Calculated properties

[r2SCAN] MnPtS4 [C2/m]: mean combined spin moment of each Mn atom and the polarization it induces = 2.98 μ_B
[r2SCAN] hexagonal Y₂Au₂GeSi [P6̄m2, no. 187]: shortest Au–Ge distance = 2.49 Å, shortest Au–Si distance = 2.49 Å, shortest Y–Au distance = 3.16 Å
[HSE06] monoclinic Rb₃LaBr₆ [P2₁/c, no. 14]: calculated direct gap Eg^dir = 5.88 eV, calculated band gap with SOC = 5.73 eV, calculated direct band gap with SOC = 5.73 eV
[r2SCAN] Sc2Ni3P4 [P-4m2]: plasma energy ħω_p = 3.55 eV, √⟨v_F²⟩ = 4.64 ×10⁵ m/s, ρλ = 18.8 ×10⁻¹⁶ Ω m², minimum unscreened plasma frequency = 3.22 eV, largest principal value of ωp = 3.70 eV, ρλ product along the best axis = 17.7 ×10⁻¹⁶ Ω m²
[r2SCAN] TaNb6Ga [Pm-3]: absorptive part of the interband relative permittivity at 3 eV = 16, absorptive part of the interband relative permittivity at 5 eV = 11
[r2SCAN+U+rVV10] rhombohedral Mg₃CoBr₈ [R3̄m, no. 166]: valence-band separation Ev1 − Ev2 within the VBM spin channel = 0.13 eV
[r2SCAN] orthorhombic Ni₅ZnGa₂ [Cmmm, no. 65]: absorptive part of the interband relative permittivity at 3 eV = 9.1, absorptive part of the interband relative permittivity at 5 eV = 10
[r2SCAN] orthorhombic Y₅As₄S [Immm, no. 71]: elastic stiffness constant C11 = 159 GPa, elastic stiffness constant C12 = 27.6 GPa, elastic stiffness constant C13 = 65.4 GPa, elastic stiffness constant C22 = 203 GPa, elastic stiffness constant C23 = 27.4 GPa, elastic stiffness constant C33 = 157 GPa